Computed values

## NaSnN (sodium tin nitride) (P6<sub>3</sub>mc, #186)
HSE06@PBE results
calculated lowest direct bandgap: 2.208 eV

## zinc-blende silver monobromide
DFT (LDA) results
polycrystalline longitudinal sound velocity: 2.963 km/s
polycrystalline transverse sound velocity: 0.799 km/s
θ<sub>D</sub> from the mean sound velocity: 89.98 K
experimental value: AgBr (Fm-3m): longitudinal speed of sound = 2.9 km/s, Debye temperature = 145 K (single crystal)

## intermetallic LiYGa<sub>4</sub> (P-6m2, #187), hafnium replacing yttrium (Hf<sub>Y</sub>), Hf doping level: 16.7%
DFT-r2SCAN results
unit-cell parameter a: 4.291 Å
lattice parameter c: 6.829 Å
average bond length at the dopant site (14 nearest neighbors): 3.085 Å
change in average atomic volume: -1.206 %

## MgGeNP (P3m1)
HSE06@PBE results
calculated VBM–CBM gap: 2.19 eV

## TiNiSi<sub>2</sub> (titanium nickel silicide) (Pmn2<sub>1</sub>, #31), (1 0 0) face, 5.7 Å thick film
DFT (LDA) results
electron work function: 4.67 eV

## Zr<sub>2</sub>Ti<sub>3</sub>N<sub>5</sub> (zirconium titanium nitride) (R-3m, #166), phosphorus replacing nitrogen (P<sub>N</sub>) (site 3 of 3), P doping level: 20%
DFT (LDA) results
DOS within ~0.4 eV of E<sub>F</sub>: 0.444 states/eV per atom

## VCoSi (vanadium cobalt silicide) (F-43m, #216), zinc replacing silicon (Zn<sub>Si</sub>), substituted fraction x = 1/8
DFT-PBE results
unit-cell parameter a: 5.436 Å
average bond length at the dopant site (4 nearest neighbors): 2.418 Å
change in average atomic volume: 1.043 %

## tetragonal tungstia (P4/nmm, #129), neutral tungsten vacancy (V<sub>W</sub>), O-rich limit, 32-atom supercell
DFT-PBEsol results
remark: doubtful: the cell isn't fully relaxed
E<sub>form</sub>: 9.13 eV